compound  system  method  remark  segregation energy at the most stable site, relative to a substitutional site in bulk Cu (negative = favorable segregation) [eV]
Sn impurity at the coincidence interface of (111)-oriented Cu and (0001)-oriented Ru  one solute atom per 0.72 nm², matched at 13:12 surface cells, rotated by 16.1°, Ru strained by -2.7% and -2.7%  DFT-PBEsol  not checked against measurements; an idealized interface, with no sites tried inside the Ru  -0.39